Formula, Symmetry, System, Functional, Remark, Result
ordered W0.5Mo0.5O3, P4mm, "substitutional Ta impurity at the W site, 1 in 4", BLYP, doubtful: it includes the strain energy of another functional's geometry, substitution energy -0.8 eV
PbSnI6, R3, -, HSE03, -, theoretical band gap 1.1 eV
ordered W0.5Mo0.5SSe, Pm, -, PBE+D3(BJ), -, mean spacing of the layers 6.157 Å
Si2Ge4As3P3, -, sheet, PET-OMAD-S (machine-learned potential), -, energy of mixing from Ge2AsP and Si2AsP as such sheets -1.858 meV/atom
Pd6GeSi2, P31m, "neutral Pd vacancy (4-fold site), 27-atom cell, from the pure elements", LAK, doubtful: it includes the strain energy of another functional's geometry, formation energy 0.9 eV
ordered K0.5Li0.5TaO3, R3, -, HSE06@PBE, -, theoretical band gap 4.5 eV
Fe4Pt2NiPdB4, Amm2, -, DFT (PBE), -, density of states within about 0.4 eV of the Fermi level 0.688 states/eV per atom; spin polarisation near the Fermi level -33.97 %
L10 NiFe, P4/mmm, "substitutional Cr impurity at the Fe site, 6.25% Cr", DFT (PBEsol), doubtful, density of states within about 0.4 eV of the Fermi level 0.829 states/eV per atom; spin polarisation near the Fermi level -30.22 %; net spin moment of the cell 44.82 μB; largest spin moment on one atom 2.560 μB